Computed values

Cd11ReAs24 in C222, (001) face
functional: r²SCAN
specific surface energy: 0.49 J/m²

ruarsite (RuAsS)
functional: G0W0 with spin-orbit coupling
theoretical electronic band gap: 1.33 eV
experimental value: optical gap 1.2 eV (arsenopyrite type, 298 K, approximate, diffuse reflectance)

Ag3AuCd in Cm, (20-3) surface
functional: r²SCAN
specific surface energy: 0.97 J/m²

cesium magnesium hexacyanoferrate(II) in Fm-3m
functional: r2SCAN+rVV10
hole effective mass in the lightest direction: 3.11 m0
effective hole mass m_h* along the direction of largest mass: 3.11 m0
abs(E_v↑ − E_v↓): 0.00 eV
separation ΔE between the top valence band and the next lower band at the hole band edge: 0.00 eV

AgGeSiP3 in Cm, (010) face
functional: the study of adsorption in HSE06 (starting from r2SCAN's structures)
oxygen adsorption energy calculated with the HSE06 hybrid functional: 0.05 eV

Sr2BaI6 in C2/c
functional: HSE06
theoretical direct band gap: 4.98 eV
theoretical E_g (with SOC): 4.71 eV

cubic Laves phase Ir2Ca, (111) face
functional: r²SCAN
remark: on (111), next to Ca and Ir
E_FS(N2 dissociation, adjacent fragments, r²SCAN): -1.01 eV

Co21Fe2B6 in Fm-3m, (111) face
functional: BEEF-vdW, on RPBE's structures
adsorption energy ΔE_O calculated with the BEEF-vdW functional: -0.88 eV

W2NbMnLi4O12 in P1
functional: r²SCAN
ρ: 5.99 g/cm³
energy above the convex hull of competing phases: 37 meV atom⁻¹
cohesive energy: 5.73 eV per atom

Ge3As2Te6 in R-3m
functional: r2SCAN+rVV10
bulk elastic modulus: 41 GPa

KMgSb in P4/nmm
functional: PBEsol
theoretical direct band gap: 1.32 eV

CuRh4Sc3 in R-3m
functional: r²SCAN
modulus of elasticity in shear: 53 GPa
tensile modulus: 142 GPa

CuAu-I ordered In0.5Ga0.5As in P-4m2, (100) face
functional: r2SCAN+rVV10
semilocal EA: 4.67 eV
semilocal ionization energy: 5.02 eV

Ca2Sb2O7 in Imma, (110) surface
functional: r²SCAN
remark: may be polar
specific surface energy: 1.58 J/m²

HgAg2GeTe2S2 in C2, As_S defect
functional: r2SCAN+rVV10, against HSE06's band edges
donor ionisation energy (E_C − E_D): 0.62 eV
energy of the defect's acceptor level (E_VBM = 0): 0.56 eV
depth of the defect's deepest level from the nearer band edge: 0.30 eV
defect luminescence band maximum: 0.38 eV
classical carrier capture barrier ΔE_b: 0.19 eV

Ge2As2Te5 in P-3m1
functional: vdW-DF-cx
ρ: 6.44 g/cm³
energy above the convex hull of competing phases: 4 meV atom⁻¹
experimental value: density 6.3 g/cm³ (trigonal, X-ray density)

Zr3Y5N8 in R-3m
functional: LDA
mean atomic volume: 12.9 Å³ per atom

GaAg2Se3 in Cc
functional: r2SCAN+rVV10
mean atomic volume: 24.8 Å³ per atom

monazite-type bismuth phosphate in P21/c
functional: r2SCAN, with faces that a learned potential relaxed and DFT didn't
nanoparticle formation energy ΔE_f at a size of 5 nm, using slab models relaxed only with a machine-learned interatomic potential: -2.023 eV per atom

Al3Au2CuEr3 in P-62m, (21-30) face
functional: r²SCAN
specific surface energy: 1.47 J/m²

Co5Ga6 in Immm
functional: r²SCAN
elongation of the Wulff shape: 1.05
ECS flatness: 1.03
area-weighted mean surface energy from the Wulff construction: 1.587 J/m²
energy of formation of a 5 nm nanocrystal: -0.026 eV per atom
Wulff shape sphericity Ψ: 0.95

CdNi2La2 in P4/mbm
functional: r2SCAN+rVV10
area-weighted mean surface energy from the Wulff construction: 1.13 J/m²
Wulff area fraction of the main facet family: 42 %
ECS flatness: 1.015
elongation of the Wulff shape: 1
Wulff shape sphericity Ψ: 0.95
energy of formation of a 5 nm nanocrystal: -0.125 eV per atom

ZnTi2C MAX phase, (10-10) face
functional: r²SCAN
specific surface energy: 1.67 J/m²

HfCdTlF7 in Cmcm
functional: PBE0
magnetization M: 0.00 Bohr magnetons per atom

Rh2NbGa in I4/mmm
functional: r²SCAN
ΔE_f: -0.69 eV per atom

Ba2Y2O5 in Pbam
functional: HSE06
theoretical direct band gap: 4.45 eV
theoretical E_g (with SOC): 4.32 eV

Zr3Lu4O12 in P-1
functional: DD-r2SCANH with spin-orbit coupling
bandgap difference (lowest direct − fundamental, DD-r2SCANH): 0.11 eV

Pb4(CO3)Cl6·H2O in P21/m, (012) surface
functional: HSE06, as a correction to r2SCAN+rVV10
HSE06 ionization potential: 6.93 eV
HSE06 electron affinity: 2.39 eV

ZB gallium arsenide
functional: derived from HSE06, and from the study of doping limits (r2SCAN+rVV10, against HSE06's band edges)
energy span from the hole-doping limit to the electron-doping limit: 2.61 eV

nickel orthovanadate in Cmce
functional: r²SCAN
elongation of the Wulff shape: 1.07
ECS flatness: 1.029
Wulff area fraction of the main facet family: 35 %
area-weighted mean surface energy from the Wulff construction: 1.09 J/m²
energy of formation of a 5 nm nanocrystal: -1.880 eV per atom
Wulff shape sphericity Ψ: 0.95

BiTmTe3 in R3m
functional: r2SCAN+rVV10
remark: 4f moments left out
magnetization M: 0.00 Bohr magnetons per atom

Ir2W in Pnma, (010) face
functional: r²SCAN
specific surface energy: 3.06 J/m²